[DFT-HSE06] ScTi3P2 (scandium titanium phosphide) [I4mm, no. 107]: formation energy = -1.2 eV per atom
[PET-OMat-S (machine-learned potential)] Sc2Co3Ir3B4 (scandium cobalt iridium boride) [P6/mmm, no. 191], superlattice with 2/2 periodicity: formation energy = -0.5 eV per atom
[rev-vdW-DF2] NbMoSe4 (niobium molybdenum selenide) [R3m, no. 160], superlattice with 1/1 periodicity: formation energy = -0.8 eV per atom
[LAK] Hf4GaSn intermetallic [P4/mcc, no. 124], superlattice with 1/1 periodicity (remark: doubtful: it includes the strain energy of another functional's geometry): formation energy = -0.3 eV per atom
[SCAN] GeSe2 [I-42d]: formation energy = -0.3 eV per atom; vs measured: GeSe2 (phase not stated): formation enthalpy -93.2 kJ/mol, or -0.322 eV/atom (single crystal, 298.15 K, mean of two discrepant calorimetric methods, uncertainty 12 kJ/mol, fluorine combustion)
[WC] NbMnNi2 intermetallic [I4/mmm, no. 139] (remark: doubtful: it includes the strain energy of another functional's geometry): formation energy = -0.2 eV per atom
[DFT-PBEsol] Hf4S2Se5Te [P3m1, no. 156] (remark: doubtful: it includes the strain energy of another functional's geometry): formation energy = -1.3 eV per atom
[DFT-HSE06] Ni2Pd2Fe6CoMn [Pm, no. 6], superlattice with 1/1 periodicity (remark: doubtful: it includes the strain energy of another functional's geometry): formation energy = 0.0 eV per atom
[DFT-HSE06] BaHOCl [P6_3mc, no. 186]: formation energy = -2.2 eV per atom; vs measured: BaCl2Ba(OH)2 (phase not stated): formation enthalpy -1824.4 kJ/mol (298 K)
[DFT-PBEsol] Ca2LiCdGa6 [P-4m2], 1 + 1 superlattice: formation energy = -0.4 eV per atom
[r2SCAN+rVV10] AuAgCuPt2Ba [Cccm, no. 66], superlattice with 1/1 periodicity: formation energy = -0.4 eV per atom
[r2SCAN+rVV10] PdNiTl2Cs2Se4 [Pmn2_1, no. 31], superlattice with 2/2 periodicity: formation energy = -0.7 eV per atom
[DFT-PBEsol] HfRu2Cu intermetallic [P4/mmm, no. 123]: formation energy = -0.2 eV per atom
[rVV10] NbS2 (niobium sulfide) [R3m, no. 160]: formation energy = -1.2 eV per atom; vs measured: NbS2 (phase not stated): formation enthalpy -356 kJ/mol, or -1.23 eV/atom (298.15 K)
[DFT-HSE06] Ta4ReWMnCr [Pmm2], 1 + 1 superlattice: formation energy = 0.1 eV per atom
[GAM] GaScGeTe [P2_1/m, no. 11], superlattice with 2/2 periodicity (remark: doubtful: it includes the strain energy of another functional's geometry): formation energy = -0.1 eV per atom
[DFT-PBEsol] AgAuAl2 intermetallic [P-1, no. 2], superlattice with 2/2 periodicity: formation energy = -0.3 eV per atom
[DFT-PBEsol] TaSbRh6 [P4/mmm, no. 123], superlattice with 1/1 periodicity: formation energy = -0.5 eV per atom
[MACE-MPA-0 (machine-learned potential)] MoAs2 (molybdenum arsenide) [C2/m, no. 12]: formation energy = -0.3 eV per atom
[DFT-r2SCAN] Nb2V2Pt [P2/c], 2 + 2 superlattice: formation energy = -0.2 eV per atom
[DFT-PBEsol] W3Sn intermetallic [Pm-3n, no. 223]: formation energy = 0.3 eV per atom
[DFT-PBEsol] HfZrCSi [Pm]: formation energy = -0.8 eV per atom
[DFT-r2SCAN] FeNiPd3Au intermetallic [Pmmm, no. 47], superlattice with 1/1 periodicity (remark: doubtful: it includes the strain energy of another functional's geometry): formation energy = -0.1 eV per atom
[PET-MAD-S 1.6 (machine-learned potential)] SrLaAu4Sn4 intermetallic [P4/nmm, no. 129], superlattice with 2/2 periodicity: formation energy = -0.6 eV per atom
[DFT-PBEsol] MgSnO3 (magnesium tin oxide) [Cmcm, no. 63]: formation energy = -2.1 eV per atom
[DFT-HSE06] Sr4SeSTe2 [Pmm2, no. 25]: formation energy = -2.1 eV per atom
[rMS-RPBEl] Ti2CO [P4/mmm, no. 123]: formation energy = -1.6 eV per atom
[vdW-DF-cx] HfMn2As2 [I4/mmm] (remark: doubtful: it includes the strain energy of another functional's geometry): formation energy = -0.2 eV per atom
[DFT-HSE06] MoP [P63/mmc]: formation energy = -0.7 eV per atom
[AM05] Cu2RbCsSSe [Amm2, no. 38], superlattice with 1/1 periodicity (remark: doubtful: it includes the strain energy of another functional's geometry): formation energy = -0.7 eV per atom
[BEEF-vdW] VCrB2 (vanadium chromium boride) [Amm2, no. 38], superlattice with 3/3 periodicity (remark: doubtful: it includes the strain energy of another functional's geometry): formation energy = -0.7 eV per atom
[DFT-PBEsol] Mg2LiY intermetallic [P4/mmm, no. 123], superlattice with 1/1 periodicity: formation energy = -0.1 eV per atom